Computed values

Q: What does transition-state theory on r2SCAN+rVV10 (no better than guessing on published processes) give for the initial uptake of tricarbonyl(trimethylenemethane)ruthenium with no inhibitor on bare Ru(0001) versus chlorinated monoclinic HfO2(-111), with 2.3 terminal Cl and 6.9 bridging Cl per nm² (at 10 Pa precursor) (remark: this method missed its lab check on sticking probabilities; first steps on ideal surfaces, not a film's selectivity; this approach missed its lab check on selectivity; uptake on Ru(0001) may be too high)?
A: The log10 of the uptake rate on Ru(0001) over that on chlorinated HfO2 (150 °C) is 20.4, the log10 of the uptake rate on Ru(0001) over that on chlorinated HfO2 (250 °C) is 17.1 and the log10 of the uptake rate on Ru(0001) over that on chlorinated HfO2 (350 °C) is 14.8.